Q: What does HSE06+D3 give for rhombohedral TiGeO3 (space group R-3, No. 148)?
A: The net moment is 0.00 μB per atom.

Task: estimate the Boltzmann equation in r2SCAN, with S's mass set to 75 result for monoclinic SnRhS (space group P2_1/c, No. 14) (temperature: 300, mass of: S, mass: 75.0).
Answer: mean lattice thermal conductivity at 300 K by the Boltzmann equation in r2SCAN, with one element's mass changed 11.77 W/(m K), lattice thermal conductivity in its best direction at 300 K by the Boltzmann equation in r2SCAN, with one element's mass changed 11.93 W/(m K), lattice thermal conductivity in its worst direction at 300 K by the Boltzmann equation in r2SCAN, with one element's mass changed 11.50 W/(m K), ratio of the best direction's lattice thermal conductivity to the worst's at 300 K by the Boltzmann equation in r2SCAN, with one element's mass changed 1.04, mean lattice thermal conductivity with one isotope of each element at 300 K by the Boltzmann equation in r2SCAN, with one element's mass changed 12.11 W/(m K) and mean width of the phonons, as a share of their frequency, at 300 K by the Boltzmann equation in r2SCAN, with one element's mass changed 0.48 %

Q: What does r2SCAN give for rhombohedral Zr4C3N (space group R-3m, No. 166)?
A: The root-mean-square Fermi velocity is 8.47 10⁵ m/s, the plasma frequency along a is 4.88 eV, the plasma frequency along b is 4.88 eV and the plasma frequency along c is 3.24 eV.

Task: estimate the HSE06 result for orthorhombic lanthanum dititanate (space group Cmc2_1, No. 36).
Answer: calculated band gap 4.39 eV
In experiments on La2Ti2O7 (monoclinic perovskite, P21), the band gap is 3.8 eV.